First-principles data

According to r2SCAN+rVV10, a free-standing (011) film of 8 cation layers cut from polar orthorhombic (Pca21) ZrO2 (polar axis c, with 3 H2O taken up on each face and 1 × (H⁺ taken off on the positive face and H⁺ added on the negative face) per 38 Å² cell) (remark: not checked against measurements) has an average M–H2O bond length for H2O attached to 1 metal center at the P+ surface of 2.20 Å and an average Bader charge of H2O coordinated to 1 cation on the positively polarized surface of 0.00 e.
At the r2SCAN+rVV10 level, a freestanding (011)-oriented Hf0.5Zr0.5O2 thin film 8 cation layers thick, cut from the ferroelectric orthorhombic Pca2_1 phase (polarization along the c axis, alternating Hf/Zr layers, coverage of 2 H2O per 37 Å² on each surface) (remark: not checked against measurements; it may have no barrier to the lower form; only metastable) shows an average M–H2O bond length for H2O attached to 1 metal center at the P+ surface of 2.31 Å and an average Bader charge of H2O coordinated to 1 cation on the positively polarized surface of 0.01 e.
At the r2SCAN+rVV10 level, a freestanding (011)-oriented HfO2 thin film 8 cation layers thick, cut from the ferroelectric orthorhombic Pca2_1 phase (polar axis along c, 3 H2O adsorbed on each surface and 1 H⁺ transferred from the positive to the negative surface per 37 Å² cell) (remark: not checked against measurements) shows an average M–H2O bond length for H2O attached to 1 metal center at the P+ surface of 2.16 Å and an average Bader charge of H2O coordinated to 1 cation on the positively polarized surface of 0.01 e.
According to r2SCAN+rVV10, a free-standing (01-11) film of 6 cation layers cut from hexagonal (P-3m1) La2O3 (indices based on a 3.9 × 3.9 × 6.1 Å unit cell, 2×1 supercell, coverage of 5 H2O per 55 Å² on each side) (remark: not checked against measurements) has a ⟨M–H2O⟩ bond length for surface H2O on 1 metal center of 2.72 Å, a net Bader charge averaged over surface H2O units each bonded to 1 metal ion of -0.06 e, a mean surface M–(μ_2-H2O) distance of 2.81 Å and a ⟨q_Bader⟩ of μ_2-H2O at the surface of -0.04 e.